First-principles data

entrance-channel complex of the gas-phase CuCl + CH3OH → CuH(CH3O)Cl oxidative addition, calculated as a singlet / r2SCAN-D4//ωB97X-D3(BJ) (remark: not checked against measurements) / enthalpy at 298 K relative to the separated reactants: -133.7 kJ/mol
the product complex of the gas-phase ligand exchange NbF5 + Al(CH3)3 → Nb(CH3)F4 + Al(CH3)2F, singlet / ωB97M-V//ωB97X-D3(BJ) (remark: not checked against measurements) / enthalpy at 298 K relative to the separated reactants: -168.3 kJ/mol
product complex in the TiCl3 + CH3Cl abstraction channel of the gas-phase TiCl4 + CH3 reaction, doublet spin state / ωB97M-V//ωB97X-D3(BJ) (remark: not checked against measurements) / enthalpy at 298 K relative to the separated reactants: -63.1 kJ/mol
reactant complex of the gas-phase addition MoO2(acac)2 + HCl → MoO(acac)2(OH)Cl, singlet; acac: acetylacetonate / ωB97M-V//ωB97X-D3(BJ) (remark: not checked against measurements) / enthalpy at 298 K relative to the separated reactants: -29.7 kJ/mol